Simulation summary

Q: What does DFT-r2SCAN give for Sc2CoCuGa4 (space group Amm2)?
A: The elastic constant C11 is 177 GPa, the elastic constant C12 is 107 GPa, the elastic constant C13 is 61.5 GPa, the elastic constant C22 is 204 GPa, the elastic constant C23 is 63.2 GPa and the elastic constant C33 is 196 GPa.

Q: What does r²SCAN+rVV10 give for C2H8Li2N10O3 (space group P-1)?
A: The elastic constant C11 is 35.9 GPa, the elastic constant C12 is 24.7 GPa, the elastic constant C13 is 26.1 GPa, the elastic constant C22 is 46.3 GPa, the elastic constant C23 is 29.6 GPa and the elastic constant C33 is 69.1 GPa.

Task: estimate the r²SCAN+rVV10 result for C10H8BrNO2 (space group P-1).
Answer: elastic constant C45 0.9 GPa, elastic constant C46 -1.5 GPa and elastic constant C56 0.3 GPa

Q: What does DFT-r2SCAN give for Pd4Ag2Au5 (space group P-1)?
A: The elastic constant C24 is -12.2 GPa, the elastic constant C25 is -6.1 GPa, the elastic constant C26 is -3.8 GPa, the elastic constant C34 is 6.5 GPa, the elastic constant C35 is 13.5 GPa and the elastic constant C36 is -11.1 GPa.

Task: estimate the r²SCAN+rVV10 result for BaSrSiSe4 (space group P21/m).
Answer: elastic constant C11 58.7 GPa, elastic constant C12 17.8 GPa, elastic constant C13 26.8 GPa, elastic constant C22 66.0 GPa, elastic constant C23 17.3 GPa and elastic constant C33 70.3 GPa

Q: What does DFT-r2SCAN give for LiLaCe2N4 (space group Cmcm)?
A: The elastic constant C44 is 69.4 GPa, the elastic constant C55 is 69.1 GPa and the elastic constant C66 is 30.6 GPa.

Q: What does DFT-r2SCAN give for Lu3BiO3 (space group C2/m)?
A: The elastic constant C46 is 0.8 GPa.

Task: estimate the DFT-r2SCAN result for HoNiC2 (space group Amm2).
Answer: elastic constant C11 232 GPa, elastic constant C12 69.5 GPa, elastic constant C13 83.6 GPa, elastic constant C22 415 GPa, elastic constant C23 171 GPa and elastic constant C33 353 GPa

Task: estimate the DFT-r2SCAN result for Ba2Rh2Zn3 (space group C2/m).
Answer: elastic constant C11 89.5 GPa, elastic constant C12 31.9 GPa, elastic constant C13 36.9 GPa, elastic constant C22 109 GPa, elastic constant C23 61.8 GPa and elastic constant C33 87.7 GPa

Q: What does r²SCAN+U give for potassium manganate (K2MnO4) (space group Pnma)?
A: The elastic constant C11 is 65.3 GPa, the elastic constant C12 is 21.5 GPa, the elastic constant C13 is 19.2 GPa, the elastic constant C22 is 48.3 GPa, the elastic constant C23 is 17.4 GPa and the elastic constant C33 is 52.2 GPa.

Q: What does DFT-r2SCAN give for Y4Pd3Pt (space group Pm)?
A: The elastic constant C44 is 37.6 GPa, the elastic constant C55 is 29.4 GPa, the elastic constant C66 is 40.4 GPa, the elastic constant C15 is 1.1 GPa, the elastic constant C25 is 0.3 GPa and the elastic constant C35 is -0.3 GPa.

Task: estimate the r²SCAN+rVV10 result for Ca5MgSe6 (space group C2/m).
Answer: elastic constant C46 8.0 GPa

Task: estimate the DFT-r2SCAN result for Li4(OH)3Br (space group P21/m).
Answer: elastic constant C11 48.6 GPa, elastic constant C12 15.0 GPa, elastic constant C13 16.8 GPa, elastic constant C22 35.7 GPa, elastic constant C23 13.8 GPa and elastic constant C33 37.9 GPa

Q: What does DFT-r2SCAN give for Ti2Ni9Pt (space group P4/mmm)?
A: The elastic constant C11 is 283 GPa, the elastic constant C12 is 192 GPa, the elastic constant C13 is 173 GPa, the elastic constant C33 is 301 GPa, the elastic constant C44 is 124 GPa and the elastic constant C66 is 140 GPa.

Task: estimate the DFT-r2SCAN result for YNiAl11 (space group C2/m).
Answer: elastic constant C11 155 GPa, elastic constant C12 63.9 GPa, elastic constant C13 70.7 GPa, elastic constant C22 165 GPa, elastic constant C23 80.1 GPa and elastic constant C33 109 GPa

Q: What does DFT-r2SCAN give for Ca5SnS6 (space group C2/m)?
A: The elastic constant C46 is 12.0 GPa.

Q: What does r²SCAN+U give for Mg2WMoO6 (space group P1)?
A: The elastic constant C44 is 101 GPa, the elastic constant C55 is 87.1 GPa, the elastic constant C66 is 85.1 GPa, the elastic constant C14 is -12.5 GPa, the elastic constant C15 is -3.7 GPa and the elastic constant C16 is 0.9 GPa.

Task: estimate the DFT-r2SCAN result for MnAmOTe2 (space group C2/m).
Answer: elastic constant C44 24.6 GPa, elastic constant C55 18.6 GPa, elastic constant C66 37.8 GPa, elastic constant C15 -0.8 GPa, elastic constant C25 -2.8 GPa and elastic constant C35 7.3 GPa

Task: estimate the r²SCAN+rVV10 result for Sr4YSe5 (space group I4/m).
Answer: elastic constant C16 15.9 GPa

Q: What does DFT-r2SCAN give for SrMg5In7 (space group Imm2)?
A: The elastic constant C11 is 59.8 GPa, the elastic constant C12 is 32.2 GPa, the elastic constant C13 is 27.8 GPa, the elastic constant C22 is 62.1 GPa, the elastic constant C23 is 30.7 GPa and the elastic constant C33 is 81.9 GPa.

Task: estimate the r²SCAN+rVV10 result for CaAg2F6 (space group P-1).
Answer: elastic constant C24 -13.8 GPa, elastic constant C25 -4.1 GPa, elastic constant C26 6.6 GPa, elastic constant C34 -4.1 GPa, elastic constant C35 -0.5 GPa and elastic constant C36 6.7 GPa

Q: What does r²SCAN+rVV10 give for BaSn2As2 (space group R-3m)?
A: The elastic constant C11 is 96.8 GPa, the elastic constant C12 is 24.2 GPa, the elastic constant C13 is 28.0 GPa, the elastic constant C33 is 62.2 GPa, the elastic constant C44 is 44.2 GPa and the elastic constant C14 is -19.8 GPa.

Q: What does DFT-r2SCAN give for TiSnSb (space group Fddd)?
A: The elastic constant C44 is 47.2 GPa, the elastic constant C55 is 61.8 GPa and the elastic constant C66 is 51.1 GPa.

Q: What does DFT-r2SCAN give for Sc2Pd (space group Fd-3m)?
A: The elastic constant C11 is 139 GPa, the elastic constant C12 is 73.1 GPa and the elastic constant C44 is 34.0 GPa.

Q: What does DFT-r2SCAN give for ScHfRuIr (space group F-43m)?
A: The elastic constant C11 is 347 GPa, the elastic constant C12 is 120 GPa and the elastic constant C44 is 89.6 GPa.

Task: estimate the DFT-r2SCAN result for Pt2CuAu (space group C2/m).
Answer: elastic constant C11 283 GPa, elastic constant C12 162 GPa, elastic constant C13 173 GPa, elastic constant C22 342 GPa, elastic constant C23 161 GPa and elastic constant C33 311 GPa

Task: estimate the DFT-r2SCAN result for ScGaO3 (space group C2/c).
Answer: elastic constant C11 234 GPa, elastic constant C12 129 GPa, elastic constant C13 123 GPa, elastic constant C22 241 GPa, elastic constant C23 115 GPa and elastic constant C33 301 GPa

Q: What does DFT-r2SCAN give for Ho4O4(BO3)Cl (space group P21/c)?
A: The elastic constant C44 is 99.0 GPa, the elastic constant C55 is 36.2 GPa, the elastic constant C66 is 35.7 GPa, the elastic constant C15 is -8.5 GPa, the elastic constant C25 is -11.6 GPa and the elastic constant C35 is -32.9 GPa.

Q: What does DFT-r2SCAN give for AgPt(PO4)2 (space group P-1)?
A: The elastic constant C11 is 112 GPa, the elastic constant C12 is 21.6 GPa, the elastic constant C13 is 22.5 GPa, the elastic constant C22 is 101 GPa, the elastic constant C23 is 21.3 GPa and the elastic constant C33 is 46.8 GPa.

Task: estimate the DFT-r2SCAN result for MgAl2B28 (space group Cm).
Answer: elastic constant C44 141 GPa, elastic constant C55 198 GPa, elastic constant C66 137 GPa, elastic constant C15 -53.8 GPa, elastic constant C25 -3.9 GPa and elastic constant C35 10.0 GPa

Q: What does DFT-r2SCAN give for Ni4CuSn (space group C2/m)?
A: The elastic constant C46 is -4.1 GPa.

Q: What does r²SCAN+rVV10 give for ZnInGaTeSe3 (space group P1)?
A: The elastic constant C11 is 55.9 GPa, the elastic constant C12 is 27.3 GPa, the elastic constant C13 is 32.9 GPa, the elastic constant C22 is 57.2 GPa, the elastic constant C23 is 33.1 GPa and the elastic constant C33 is 58.0 GPa.